Simulation summary

GGA-PBEsol gives a neutral Zn vacancy (V_Zn) (site 6 of 7) in MgZn7S7Te (P1) (32-atom supercell, referenced to the pure elements) a defect formation energy of 3.65 eV. AM05 predicts that a neutral Zn vacancy (V_Zn) (site 1 of 3) in Sr2CaZn9 (C2/m) (36-atom supercell, referenced to the pure elements) (remark: doubtful: it includes the strain energy of another functional's geometry) has a defect formation energy of 1.77 eV. LDA predicts that a neutral Zr self-interstitial (Zr_i) in HfZr2Cu (P4/mmm) (32-atom supercell, referenced to the pure elements) (remark: doubtful: it includes the strain energy of another functional's geometry) has a defect formation energy of 2.10 eV. BLYP gives a neutral Al vacancy (V_Al) (site 5 of 5) in ordered AlAs0.4Sb0.6 (Cm) (70-atom supercell, referenced to the pure elements) (remark: doubtful: it includes the strain energy of another functional's geometry) a defect formation energy of 2.73 eV. HSE predicts that a neutral S vacancy (site 2 of 2) in Zn7S2Te5 (R3m) (42-atom cell, from the pure elements) has a defect formation energy of 3.62 eV. GGA-PBEsol predicts that a neutral Cu vacancy (V_Cu) in AgCuAl6 (Fm-3m) (32-atom supercell, referenced to the pure elements) has a defect formation energy of 0.77 eV. PET-OMat-S (machine-learned potential) gives a neutral Ge vacancy (site 2 of 4) in Ge2Si (C2) (24-atom cell, Si-rich) a defect formation energy of 2.17 eV. GGA-PBEsol gives a neutral Zn vacancy (V_Zn) in HgZn2SeTe2 (I-4m2) (30-atom supercell, referenced to the pure elements) a defect formation energy of 2.04 eV.